Task: estimate the HSE06-D3(BJ)//r2SCAN+rVV10 result for the reaction H2S(g) → SH* + H* (dissociative adsorption) at the two atoms of one dimer (bare Si and bare Si) on Cl/Si(001)-(2×1), Cl-covered everywhere but the reaction site (2.36 nm² supercell) (remark: r2SCAN+rVV10 missed its lab check on barriers).
Answer: activation barrier relative to the adsorbed state 0.27 eV, energy of the transition state above the separated reactants -1.01 eV and barrier for the reverse reaction 1.81 eV

Task: estimate the ωB97M-V//r2SCAN+rVV10 with a CCSD(T) cluster correction result for the etch step (*O)3Si(OH) + HF(g) → (*O)3SiF + H2O(g) (HF replacing OH, with a neighbouring group of the surface as the proton's relay) on amorphous SiO2 surface with 4.1 OH nm⁻² (Si site with initial Si–O bond lengths of 1.59, 1.61, 1.64 and 1.65 Å, cell area 1.45 nm²) (remark: r2SCAN+rVV10 missed its lab check on barriers; one patch of a glass that a learned potential made; one site of one small amorphous model; the surface is metastable, as it has a lower form).
Answer: activation barrier relative to the adsorbed state 0.85 eV, ΔE_TS (relative to the separated reactants) 0.17 eV and reverse barrier from an intermediate 0.58 eV